Computed values

Q: What does PBEsol give for cubic GaIn2 [Fm-3m]?
A: The density is 6.632 g/cm³, the mean distance to the nearest neighbour is 2.898 Å, the lattice constant a is 6.693 Å and the mean distance from the Ga site to its 8 nearest neighbours is 2.898 Å.

Q: What does PBEsol give for cubic RbNa3Br4 [Pm-3m]?
A: The density is 3.208 g/cm³, the mean distance to the nearest neighbour is 3.130 Å, the lattice constant a is 6.260 Å, the mean distance from Na to its 6 nearest neighbours is 3.130 Å and the mean distance from Rb to its 6 nearest neighbours is 3.130 Å.